Task: estimate the optB88-vdW result for La2Zn4SnGe3 (space group C222).
Answer: near-Fermi-level density of states (DOS, window half-width ≈ 0.4 eV) 0.421 states/eV per atom

Q: What does OFR2 give for V₇Ni (space group I4/mmm, tetragonal)?
A: The near-Fermi-level density of states (DOS, window half-width ≈ 0.4 eV) is 1.148 states/eV per atom.

Task: estimate the DFT-HSE06 result for nickel incorporated on the zinc sublattice in LaPt₂Zn₃ (space group P6/mmm, hexagonal) (1 in 18).
Answer: near-Fermi-level density of states (DOS, window half-width ≈ 0.4 eV) 0.351 states/eV per atom

Q: What does GAM give for Ga₅AlN₃As₃ (space group P31m, trigonal)?
A: The near-Fermi-level density of states (DOS, window half-width ≈ 0.4 eV) is 0.118 states/eV per atom.

Q: What does BEEF-vdW give for germanium incorporated on the bismuth sublattice (site 2 of 2) in Bi₃Se₄ (space group R3̄m, rhombohedral) (1 in 12) (remark: doubtful)?
A: The near-Fermi-level density of states (DOS, window half-width ≈ 0.4 eV) is 0.332 states/eV per atom.

Task: estimate the r²SCAN+D3(BJ)+SOC result for fluorine incorporated on the nitrogen sublattice (3-fold site) in hexagonal W₂N₃ (1 in 24).
Answer: near-Fermi-level density of states (DOS, window half-width ≈ 0.4 eV) 0.308 states/eV per atom

Q: What does DFT-HSE06 give for AuAgBiSe3 (space group P21/m)?
A: The near-Fermi-level density of states (DOS, window half-width ≈ 0.4 eV) is 0.337 states/eV per atom.

Q: What does DFT-PBEsol give for silver incorporated on the tantalum sublattice in beta-Ta₂N (1 in 18)?
A: The near-Fermi-level density of states (DOS, window half-width ≈ 0.4 eV) is 0.361 states/eV per atom.